DD-RSH-CAM run on m-hafnium(IV) oxide, silicon incorporated on the oxygen sublattice (SiO), Wyckoff position 4e, coordinated by 3 Hf and 1 O at an average distance of 2.19 Å finished: nearest-neighbour distance dNN of Si (neighbour: Hf), charge -4 = 2.42 Å, distance of the Si atom from the lattice site, charge -4 = 1.31 Å
HSE06 run on HfZrO4 [Cmmm], Si on O's site, on the 4g site with 1 Hf + 2 Zr neighbours at a mean 2.10 Å finished: nearest-neighbour distance dNN of Si (neighbour: Hf), charge -2 = 2.51 Å, distance of the Si atom from the lattice site, charge -2 = 1.32 Å, nearest-neighbour distance dNN of Si (neighbour: Hf), charge -3 = 2.52 Å, distance of the Si atom from the lattice site, charge -3 = 1.36 Å, nearest-neighbour distance dNN of Si (neighbour: Hf), charge -4 = 2.48 Å, distance of the Si atom from the lattice site, charge -4 = 1.43 Å